Calculated properties

According to HSE06 on r²SCAN geometries, a Ga atom (with a share of the trapped electrons; neighbours O at 1.87, 1.88 and 1.89 Å; nearest metal In at 2.70 Å; 1.62 Å from the defect) at an O vacancy (charge 0; the missing O was bonded to 2 In and 1 Ga; nearest metals Ga at 1.6 Å, In at 1.8 Å, In at 2.4 Å, Ga at 3.4 Å and In at 3.6 Å) in amorphous InGaZnO4 of low density (4.75 g/cm³) (remark: such values missed their lab check; a learned potential made the glass) has a quadrupole coupling C_Q of ⁷¹Ga of 10.4 MHz and a field-gradient asymmetry η of 0.48.

According to r2SCAN meta-GGA, a Ga atom (bonded to 4 O; 2.91 Å from the defect) at interstitial H (charge -1; as H on metal; nearest metals Ga at 1.5 Å, Ga at 2.9 Å, Ga at 2.9 Å, Ga at 3.0 Å and Ga at 3.0 Å) in am-Ga₂O₃ (remark: such values missed their lab check; a learned potential made the glass; usually not the lowest form at this charge; includes a lasting rearrangement of the glass) has a quadrupole coupling C_Q of ⁷¹Ga of -17.1 MHz and a field-gradient asymmetry η of 0.62.